Within r2SCAN, a neutral Rh vacancy in LiRhGa2 [Fm-3m] (64-atom cell, from the pure elements) is found to have a ΔE_f of 1.86 eV.
Rb2RuI6(111) [Fm-3m, #225] (film thickness 19.1 Å) was studied in HISS, where its largest on-site spin moment equals 1.887 Bohr magnetons.
Within r2SCAN, Fe3As(10-10) [P63/mmc, #194] (film thickness 8.7 Å) (remark: doubtful) is found to have a surface formation energy of 1.05 J/m^2.
Within HSE12s, the (100) surface of TiW3N4 [Imm2] (4.3 Å film) is found to have a calculated bandgap energy of 0.00 eV.
The S_O defect (site 3 of 4) in K2CdP2O7 [C2/c, #15] (substitution level 1/14) was studied in r2SCAN, where its calculated width of the largest electronic gap close to E_F equals 3.452 eV and its calculated energy separation between the highest filled and lowest empty states equals 3.452 eV.
FeNiZn2(110) [P4/mmm, #123] (film thickness 5.5 Å) was studied in HSE06 (remark: doubtful: it includes the strain energy of another functional's geometry), where its surface formation energy equals 1.56 J/m^2.
BaPdSi3 [I4mm, #107] was studied in MS-PBEl (remark: doubtful: it includes the strain energy of another functional's geometry), where its enthalpy of formation equals -0.44 eV/atom.
Within SevenNet-0 (machine-learned potential), the Nb_V defect in VMo3 [Fm-3m, #225] (substitution level 1/8) is found to have a ΔE_sub of 0.25 eV.
V substituting for Sn in PdSnF6 [R-3] (1 in 4) was studied in HSE06 (remark: doubtful: the cells may be in different spin or electronic states, so their differences needn't come from the stated change), where its net spin magnetic moment per cell equals 3 Bohr magnetons.
The neutral Y_i defect in Y8CSe3S4 [R-3m, #166] (vs. pure elements, 32 atoms/cell) was studied in PET-OMat-S (machine-learned potential), where its ΔE_f equals 4.57 eV.
Within HSE12s, the Au_Zn defect in LaPt2Zn2 [I4/mmm, #139] (substitution level 1/10) is found to have a density of electronic states g(E) within roughly 0.4 eV on either side of the Fermi level of 0.373 states/eV per atom.
Within HSE12s+SOC, Ti3RhZn2(110) [P4mm, #99] (film thickness 8.8 Å) is found to have a calculated bandgap energy of 0.00 eV.
A film with its surfaces parallel to the (001) planes of Nb8Pd (approx. thickness: 14 Å, orientation: {110} (parent cubic basis)) was studied in PBEsol, where its unit-cell parameter a equals 4.585 Å, its cell length b equals 9.811 Å, its mean NN distance equals 2.746 Å and its z_max − z_min of the atomic positions equals 11.26 Å.
The (11-20) surface of KCaBiI6 [P312] (11.8 Å film) was studied in PBEsol, where its electron affinity equals 4.27 eV.
Within r2SCAN, the Pd_Al defect in D0c Pt3Al (substitution level 1/8) is found to have a density of electronic states g(E) within roughly 0.4 eV on either side of the Fermi level of 0.721 states/eV per atom.
Within r2SCAN, the Ni_Co defect in Heusler TiCo2Al [Fm-3m, #225] (substitution level 1/16) is found to have a density of electronic states g(E) within roughly 0.4 eV on either side of the Fermi level of 0.327 states/eV per atom, a spin polarization near the Fermi level of 88.99 %, a net spin magnetic moment per cell of 9 Bohr magnetons and a largest on-site spin moment of 0.900 Bohr magnetons.